Computed values

- hydrogenated amorphous silicon carbonitride (a-SiCN:H, 39 at.% H, Si36N22C28H54 cell), reaction Si-CH3 + HCl → Si-Cl + CH4 of one molecule with one Si-CH3 bond, at one 1.87 Å bond picked for a low transition state and for a low product, with the attacked Si bonded to 2 N and 2 C, and the leaving C to 3 H and 1 Si at angles of 110°, 111° and 113° to the bond: transition-state theory on r2SCAN+rVV10 (remark: not checked against measurements; the glass is a bond-switching model; the highest of 2 saddles; no tunnelling or back reaction) log10 of the frequency factor in s⁻¹ at 900 °C, zero-point term included 13.0
- tetragonal Ta3Be2 (P4/mbm), (100) top surface, current in that plane and perpendicular to [001], single crystal with fully diffuse surfaces: r2SCAN + a Boltzmann size-effect model (remark: not checked against measurements; its bulk resistivity comes from a calculation that missed its lab check; the phonons aren't converged) film resistivity ρ at t = 5 nm, T = 295 K 52.1 μΩ·cm, film resistivity ρ at t = 10 nm, T = 295 K 44.9 μΩ·cm, film resistivity ρ at t = 20 nm, T = 295 K 41.4 μΩ·cm
- GeSi3 (P-4m2), Co on Si's site, an ordered alloy, on the 1c site with 4 Si neighbours at a mean 2.36 Å: DD-RSH-CAM (remark: this method missed its lab check on levels) emission linewidth at 300 K for electron capture by the 0 charge state 0.18 eV
- cubic Rh (Fm-3m), in shear on (111) along [1-10], other stresses relaxed: r²SCAN (remark: this method missed its lab check) ideal shear strength τ_max (first peak of true stress vs. strain) 14.1 GPa, ideal-strength-to-shear-modulus ratio 0.097
- gas-phase dissociative electron attachment e⁻ + GeMe3(NHtBu) → GeMe3 + NHtBu⁻: PBE0-D3(BJ)//ωB97X-D3(BJ) (remark: not checked against measurements) thermodynamic threshold energy at 0 K 2.76 eV
- reaction Ni(tmeda)Cl2* + Al* → Ni(tmeda)Cl* + AlCl* on Al/Ni-terminated NiAl(110), tmeda: tetramethylethylenediamine: harmonic transition-state theory on optB88-vdW//rev-vdW-DF2 (remark: the same calculation in rev-vdW-DF2 missed its lab check on barriers) log10 of the forward rate constant in site⁻¹ s⁻¹ at 200 °C and unit coverages 11.5, log10 of the forward rate constant in site⁻¹ s⁻¹ at 300 °C and unit coverages 11.7, log10 of the forward rate constant in site⁻¹ s⁻¹ at 400 °C and unit coverages 11.9, base-10 logarithm of the per-site reverse rate constant in s⁻¹ at 300 °C and unit coverages -5.3
- unsupported (111) nanosheet comprising 3 cationic layers of orthorhombic Pca21-Hf0.5Zr0.5O2, polar axis c, Hf and Zr in alternate planes, with 4 H2O taken up on each face per 45 Å² cell: HSE06 on r2SCAN+rVV10 geometries (remark: not checked against measurements) total energy of the corresponding bulk phase relative to the bulk m-phase (P21/c) 66.5 meV per cation
- GaAs, Pt substitutional on Ga, net spin 2 μB at charge +1 and 3 μB at charge 0: DD-r2SCAN (remark: the spin is unsure; such values missed their lab check) vertical emission energy for radiative capture of an electron by the defect in charge state +1 1.02 eV, vertical excitation energy from the defect level to the CBM, initial charge state 0 1.19 eV, vertical PL energy, valence band hole captured by the defect at q = 0 0.15 eV, vertical photoionisation energy for hole release from charge state +1 0.32 eV
- 3C-SiC (F-43m), Ta on Si's site, in its lowest form at each charge: HSE06 (remark: not checked against measurements) diagonal component of the isotropic elastic dipole tensor, P_11 = P_22 = P_33 (charge state +1, E_F at VBM, positive for lattice expansion) 10.7 eV
- P42/nmc HfO2 with 6.25 cation% Ce layered plane by plane into adjacent cation planes normal to the polar phase's b-axis, stress-free, Hf30Ce2O64 cell: HSE06 (remark: the same calculation in r2SCAN+rVV10 missed its lab check; functionals disagree widely) mean strain-clamped static permittivity, electronic plus ionic 82.6, smallest principal value of ε_r^S (static) 18.6, ε_2^S (static, ε_1^S ≤ ε_2^S ≤ ε_3^S, principal values) 111.9, largest principal static dielectric constant at fixed strain 117.3
- clean Si(111)-2×2 with adatoms, gain peak (mostly the umbrella of CH3 bonded to Si) in the infrared difference spectrum (after less before, reacting groups only, field normal to the surface, 20 cm-1 line width) of the step SiH3CH3(g) → SiH2CH3* + H* (at an adatom and the nearest rest atom (bare Si and bare Si)), 1.5 nm² cell: r2SCAN+rVV10 (remark: not checked against measurements; this method's intensities are noisy on Si and Ge, and weak ones by twofold or more; the product may have lower forms) gain in integrated IR intensity per cell, taken as that of one line of matching height 1.0 km/mol
- second transition state in the aqueous cleavage of the Si-O bond of Si(OCH3)2(CH2OC(O)(C(CH3)(=CH2)))-OCH3 by acid hydrolysis with H3O⁺, 3 further explicit waters, etchant at 1 mol/L, associative path; at this point: Si-O breaks and H transfer: B3LYP-D4/C-PCM silicon–oxygen separation along the bond to the leaving group 2.287 angstrom, imaginary frequency (absolute value) 77 1/cm
- low quartz (SiO2), Si vacancy, net spin 0 μB at charge 0 and 1 μB at charge -1, in a metastable form at charge -1: HSE06 (remark: a lower electronic state was found; one charge is never the lowest (negative U); one vibration describes it poorly; such barriers missed their lab check, and real ones can be far lower) classical hole capture barrier at charge -1 from the configuration coordinate diagram 0.21 eV
- 2×1-reconstructed Si(001), otherwise H-terminated, reaction AsH2C(CH3)3(g) → AsHC(CH3)3* + H* (dissociative adsorption; AsHC(CH3)3 goes to the Si atom and H to the Ge atom) at the two atoms of one dimer (bare Si and bare Ge), 2.36 nm² cell: transition-state theory on rev-vdW-DF2//r2SCAN+rVV10 (remark: r2SCAN+rVV10 missed its lab check on barriers) log10 k (s⁻¹) for barrier crossing from the adsorbed state, 400 °C 9.1, log10 k (s⁻¹) for barrier crossing from the adsorbed state, 600 °C 10.0, log10 k (s⁻¹) for barrier crossing from the adsorbed state, 800 °C 10.5, log10 k (s⁻¹) for barrier crossing from the adsorbed state, 1000 °C 10.9
- CrGa4 (Im-3m), r2SCAN structure: r2SCAN + spin-orbit coupling + Boltzmann transport with a constant relaxation time (remark: the same calculation in r2SCAN missed its lab check on Hall coefficients for a constant mean free path; the mean Hall coefficient's sign depends on the scattering that is assumed; may not be converged) ordinary R_H (295 K, B → 0) -6.40 ×10⁻¹⁰ m³/C
- gas-phase reaction Mg(OiPr)2 → Mg(OiPr) + OiPr: a collision-limit estimate on CCSD(T)//PBE0-D3(BJ) (remark: not checked against measurements) log10 of the upper limit to the high-pressure-limit rate constant (s⁻¹) at 200 °C -26.2, log10 of the upper limit to the high-pressure-limit rate constant (s⁻¹) at 300 °C -18.3, log10 of the upper limit to the high-pressure-limit rate constant (s⁻¹) at 400 °C -12.8
- gas-phase reaction BH2OC(CF3)(CHC(CF3)(O)) → BHOC(CF3)(CHC(CF3)(O)) + H: ωB97M(2)//PBE0-D3(BJ) (remark: not checked against measurements) enthalpy of reaction at 298 K 192.2 kJ/mol
- BPSG (Si28B6P4O75 model, Si:B:P = 14:3:2), reaction P=O + NH3 → P(NH2)-OH of one molecule with one P=O bond, at one 1.45 Å bond picked as typical, with the attacked P bonded to O at 1.45, O at 1.56, O at 1.56 and O at 1.58 Å, and the double bond's O to 1 P: r2SCAN+rVV10 (remark: barely checked against measurements; the glass is a bond-switching model; other bonds change too; probably about 0.2 eV too low, to judge by coupled cluster on molecules; includes the molecule's move from another atom, where it may react more easily) activation energy E_a from the lowest-energy pre-reaction state at the bond 1.43 eV
- bare monoclinic ZrO2(-111), etch step *Zr + *OH + HBr(g) → *Zr-Br + H2O(g) (HBr turning OH into H2O; once the site has reacted with 1 HBr), 1.33 nm² cell: transition-state theory on HSE06-D3(BJ)//r2SCAN+rVV10 (remark: not checked against measurements) log10 k (k in s⁻¹) at 25 °C, starting from the adsorbed state 11.0, log10 k (k in s⁻¹) at 250 °C, starting from the adsorbed state 11.4, log10 k (k in s⁻¹) at 600 °C, starting from the adsorbed state 11.7
- amorphous indium gallium zinc oxide with an atomic ratio of In:Ga:Zn = 2:2:1, H atom (of a hydroxyl; nearest O at 0.992 and 1.74 Å; its O has Ga at 2.06 Å (which has 5 O), Zn at 2.09 Å (5 O), Zn at 2.10 Å (4 O)) at interstitial H (charge -1; as a hydroxyl; nearest metals Zn at 2.5 Å, Ga at 2.5 Å, In at 2.8 Å, Zn at 2.8 Å and In at 3.0 Å): HSE06 on r2SCAN geometries (remark: such values missed their lab check, which had only other elements; a learned potential made the glass; metals trap two of the electrons, and in HSE06 such forms are almost never as stable as charge +1) ²H quadrupolar coupling constant (C_Q) 0.219 MHz, EFG asymmetry parameter η 0.05
- water-induced Si–C bond rupture in a low-κ organosilicate modeled as a Si(CH3)2(OH)-CH3 cluster in aqueous solution, 3 further explicit waters, in pure water, dissociative path: PBE0-D3(BJ)/SMD//B3LYP-D4 (remark: this method missed its lab check; the change with temperature is unreliable) log10 of the pseudo-first-order Eyring rate constant per bond in s⁻¹ at 80 °C in pure water -16.8, log10 of the pseudo-first-order Eyring rate constant per bond in s⁻¹ at 160 °C in pure water -12.9
- breaking of the Si-O bond in a cluster model of SiO2, Si(OH)2F-OSiH3, on reaction with H2SO4 in the aqueous phase, 3 further explicit waters, etchant at 1 mol/L, its parts already together, associative path: ωB97M-V/SMD//B3LYP-D4 (remark: this method missed its lab check) gas-phase electronic component of the free-energy barrier at 25 °C -12.1 kJ/mol, solvation contribution to the Gibbs free energy of activation (implicit solvent, 25 °C) 15.6 kJ/mol, ΔZPE term of the free-energy barrier ΔG‡ at 25 °C 5.8 kJ/mol, thermal enthalpy contribution to the Gibbs free energy of activation at 25 °C -5.0 kJ/mol, contribution of the entropy of activation to ΔG‡ at 25 °C (−TΔS‡) 66.8 kJ/mol
- β-Si3N4(0001) (OH: 6.0 nm⁻², NH: 6.0 nm⁻²), etch step (*N)2(*NH)SiF + H2O(g) → (*N)(*NH)SiF(OH) + *NH (H2O breaking the Si-N back bond (to *N)), 1.50 nm² cell: rev-vdW-DF2//r2SCAN+rVV10 (remark: r2SCAN+rVV10 missed its lab check on barriers; a higher saddle may lie on the way; the saddle covers only a later part of the step; the saddle may be that of another motion; the surface is metastable, as it has a lower form) energy barrier from the adsorbed reactants to the transition state 1.70 eV, transition-state energy relative to the separated reactants 1.19 eV
- zinc blende Al0.67Sc0.33N with Gd on 4.17% of the cation sites, stress-free, one quasi-random Al30Sc16Gd2N48 cell: r2SCAN+rVV10 ECN of N 3.8, average bond length of N 1.961 angstrom
- a shorted capacitor of polar (Pca21) Hf0.5Zr0.5O2 (001) between Al(110) electrodes, 8 cation planes thick, ordered alloy, fcc Al strained to fit the film, abrupt single-domain model, polarization counted from cubic fluorite: RPBE on r2SCAN+rVV10 geometries (remark: the same calculation in HSE06 missed its lab check; the electrode is strained by up to 6.9%; an electrode reconstructed) Φ_n (P pointing away from the interface) 0.90 eV, Schottky barrier for electrons Φ_Bn (P toward the contact) 1.21 eV, depth of the valence-band maximum below the electrode Fermi level (P away from the interface) 3.26 eV, hole barrier height for polarization directed toward the interface 2.96 eV
- gaseous (CH2SiH2)2, name: 1,3-disilacyclobutane: binary-encounter-Bethe (BEB) theory on Hartree-Fock orbitals with an ωB97M-V threshold (remark: not checked against measurements) total cross section for ionization by electron impact at 10 eV 0.0296 Å², total cross section for ionization by electron impact at 12 eV 0.439 Å², total cross section for ionization by electron impact at 15 eV 1.98 Å², total cross section for ionization by electron impact at 20 eV 5.13 Å², total cross section for ionization by electron impact at 30 eV 9.52 Å², total cross section for ionization by electron impact at 50 eV 12.6 Å²
- gas-phase reaction ZnFCl → ZnCl + F: a collision-limit estimate on ωB97M(2)//PBE0-D3(BJ) (remark: not checked against measurements) log10 of the upper limit to the high-pressure-limit rate constant (s⁻¹) at 200 °C -38.4, log10 of the upper limit to the high-pressure-limit rate constant (s⁻¹) at 300 °C -28.8, log10 of the upper limit to the high-pressure-limit rate constant (s⁻¹) at 400 °C -22.0
- Y,Ga-codoped polar orthorhombic (Pca2_1) Hf0.5Zr0.5O2 with Y on 6.25% and Ga on 6.25% of the cation sites and compensating vacancies on 3.12% of the O sites, stress-free, one quasi-random Hf14Zr14Y2Ga2O62 cell: HSE06 (remark: not checked against measurements) unit-cell parameter a 5.260 angstrom, lattice constant b 5.053 angstrom, cell parameter c 5.101 angstrom
- O vacancy with 2 N replacing 2 neighboring O near the a-SiO2/a-InGaZnO4 interface (model 2), 0.5 Å into the amorphous InGaZnO4 from interface 2: HISS (remark: one site in one model; a metastable level in HSE06; includes a wider rearrangement of the stack; the same calculation in HSE06 missed its lab check) +1/0 trap level above the valence band edge of amorphous InGaZnO4 1.59 eV
- Mo (110), bare, reaction MoCl5 → MoCl4* + Cl* at a full inhibitor layer of 1,3-dimethylimidazol-2-ylidene (bound by IMe → C5H7N2* + ½ H2; 2.6 per nm²), less one molecule per cell,, 1.54 nm² cell: optB88-vdW//r2SCAN+rVV10 (remark: not checked against measurements) transition-state energy relative to the separated reactants -5.11 eV, E_a from the adsorbed state 0.04 eV, energy change of reaction from isolated reactants to adsorbed products -5.27 eV
- amorphous indium gallium zinc oxide with an atomic ratio of In:Ga:Zn = 1:3:2, O atom (bonded to 2 Ga and 1 Zn; 3.74 Å from the defect) at an O vacancy (charge +2; the missing O was bonded to 1 Ga and 2 Zn; nearest metals Zn at 2.4 Å, Zn at 2.6 Å, Ga at 2.8 Å, Ga at 3.4 Å and Ga at 3.4 Å): HSE06 on r2SCAN geometries (remark: such values missed their lab check; a learned potential made the glass) ¹⁷O NMR quadrupolar coupling parameter C_Q 6.66 MHz
- breakup of the free negative ion CrOCl⁻ into CrCl⁻ and O fragments: ωB97M-V//ωB97X-D3(BJ) (remark: not checked against measurements; unsure, as CCSD(T) disagrees; a ground state's spin is unsure) energy of dissociation at 0 K 5.55 eV